DFT results

r2SCAN predicts that Mo5 Ta1 (Cmmm, #65) (P = 15 GPa) has a longest distance from Mo to its first shell of neighbours of 2.714 Å and a change in volume of -5.020 %.
r2SCAN gives AuCd-type MoPt (-0.5% strain applied along the [001] axis) a longest distance from Mo to its first shell of neighbours of 2.822 Å and a mean transverse strain of 0.124 %.
HSE06 gives wolframite-type nickel molybdate (P2/c, #13) (ε_biax = -2% in the (001) plane) (remark: not the ground state) a longest distance from Mo to its first shell of neighbours of 2.124 Å and a strain normal to the (001) plane of 1.548 %.
PBEsol gives Mn3 Mo1 (Immm, #71) (ε_biax = -0.8% in the (001) plane) a longest distance from Mo to its first shell of neighbours of 3.030 Å and a strain normal to the (001) plane of 0.819 %.
r²SCAN+D3(BJ) predicts that Mo3 S2 Se1 Te3 (Cm, #8) (P = 2 GPa) has a longest distance from Mo to its first shell of neighbours of 2.721 Å and a change in volume of -4.218 %.
r2SCAN gives Mo6 Ta2 Ti1 Zr1 (Amm2, #38) (ε_biax = -1.5% in the (001) plane) a longest distance from Mo to its first shell of neighbours of 3.277 Å and a strain normal to the (001) plane of 1.502 %.